{"compound": "bare Cu(100)", "system": "reaction Hf(NMe2)4 → C8H23HfN4* + H* (by C-H scission; Hf(NMe2)4 = tetrakis(dimethylamido)hafnium) at a full inhibitor layer of butanethiol (bound by BuSH → C4H9S* + ½ H2; 5.9 per nm²), less one molecule per cell,, 1.01 nm² cell, gas at 10 Pa", "method": "transition-state theory on optB88-vdW//r2SCAN+rVV10", "remark": "not checked against measurements; a higher saddle may lie on the way; a product has no bond to the surface, and might desorb; the reference layer relaxed to a lower form; with estimated vibrations", "log10 of the net rate per site in s⁻¹ at 150 °C, ignoring competing reactions": -27.0, "log10 of the net rate per site in s⁻¹ at 250 °C, ignoring competing reactions": -22.9, "log10 of the net rate per site in s⁻¹ at 350 °C, ignoring competing reactions": -20.0}
{"compound": "a-HfO2 with a surface OH coverage of 6.7 per nm²", "system": "reaction C3H3N2* + H* → imidazole at a full inhibitor layer of imidazole (bound by imidazole + OH* → C3H3N2* + H2O; 3.3 per nm²), surface cell area 1.19 nm²", "method": "transition-state theory on optB88-vdW//r2SCAN+rVV10", "remark": "r2SCAN+rVV10 missed its lab check on layers' densities and losses; one patch of a glass that a learned potential made; other bonds change too; the loss may only thin the layer", "log10 of the net rate per site in s⁻¹ at 150 °C, ignoring competing reactions": -4.7, "log10 of the net rate per site in s⁻¹ at 250 °C, ignoring competing reactions": -0.3, "log10 of the net rate per site in s⁻¹ at 350 °C, ignoring competing reactions": 2.6, "log10 of the net rate per site in s⁻¹ at 450 °C, ignoring competing reactions": 4.7}
{"compound": "pristine (100) surface of TiN", "system": "reaction Mo(cht)(CO)3 → C10H7MoO3* + H* (by C-H scission, on the surface's metal atoms; Mo(cht)(CO)3 = tricarbonyl(cycloheptatriene)molybdenum) at a full inhibitor layer of pyridine (bound by pyridine → C5H4N* + ½ H2; 4.5 per nm²), less one molecule per cell,, surface cell area 1.78 nm², p = 10 Pa", "method": "transition-state theory on r2SCAN+rVV10", "remark": "not checked against measurements; a product has no bond to the surface, and might desorb; assumes that the H is carried off; its electronic state is in doubt; with estimated vibrations", "log10 of the net rate per site in s⁻¹ at 150 °C, ignoring competing reactions": -23.2, "log10 of the net rate per site in s⁻¹ at 250 °C, ignoring competing reactions": -19.4, "log10 of the net rate per site in s⁻¹ at 350 °C, ignoring competing reactions": -16.8}
{"compound": "bare W(110)", "system": "reaction SiMe2(tBu)(NMe2) → SiMe2(tBu)* + NMe2* (SiMe2(tBu)(NMe2) = (tert-butyl)(dimethylamino)dimethylsilane), 1.13 nm² cell, gas at 10 Pa", "method": "transition-state theory on rev-vdW-DF2//r2SCAN+rVV10", "remark": "this method missed its lab check on sticking probabilities; crowded by its periodic images; with estimated vibrations", "log10 of the net rate per site in s⁻¹ at 150 °C, ignoring competing reactions": -1.7, "log10 of the net rate per site in s⁻¹ at 250 °C, ignoring competing reactions": -2.0, "log10 of the net rate per site in s⁻¹ at 350 °C, ignoring competing reactions": -2.2, "log10 of the net rate per site in s⁻¹ at 450 °C, ignoring competing reactions": -2.6}
{"compound": "a-SiO2 with a surface OH coverage of 4.1 per nm²", "system": "reaction O-[C3H9Si]* + Y(MeCp)3 → O-Y(MeCp)2* + [C3H9Si]MeCp (Y(MeCp)3 = tris(methylcyclopentadienyl)yttrium) at a full inhibitor layer of (dimethylamino)trimethylsilane (bound by SiMe3(NMe2) + H* → SiC3H9* + C2H7N; 2.8 per nm²), less one molecule per cell,, surface cell area 1.45 nm², p = 10 Pa", "method": "transition-state theory on rev-vdW-DF2//r2SCAN+rVV10", "remark": "not checked against measurements; a higher saddle may lie on the way; from a constrained structure, not a true saddle; one patch of a glass that a learned potential made; the slab has a lower form; with estimated vibrations", "log10 of the net rate per site in s⁻¹ at 150 °C, ignoring competing reactions": -33.6, "log10 of the net rate per site in s⁻¹ at 250 °C, ignoring competing reactions": -27.8, "log10 of the net rate per site in s⁻¹ at 350 °C, ignoring competing reactions": -23.8}
{"compound": "bare Ru(0001) slab", "system": "reaction HfCp(NMe2)3 → C11H22HfN3* + H* (by C-H scission; HfCp(NMe2)3 = (cyclopentadienyl)tris(dimethylamido)hafnium) at a full inhibitor layer of octylphosphonic acid (bound by OctPO3H2 → PC8H18O3* + ½ H2; 5.7 per nm²), less one molecule per cell,, surface cell area 1.57 nm², p = 10 Pa", "method": "transition-state theory on optB88-vdW//r2SCAN+rVV10", "remark": "not checked against measurements; from a constrained structure, not a true saddle; the final products' energy is unknown; the inhibitors move aside, over an unknown barrier; the reference layer relaxed to a lower form; with estimated vibrations", "log10 of the net rate per site in s⁻¹ at 150 °C, ignoring competing reactions": -80.4, "log10 of the net rate per site in s⁻¹ at 250 °C, ignoring competing reactions": -66.4, "log10 of the net rate per site in s⁻¹ at 350 °C, ignoring competing reactions": -56.8}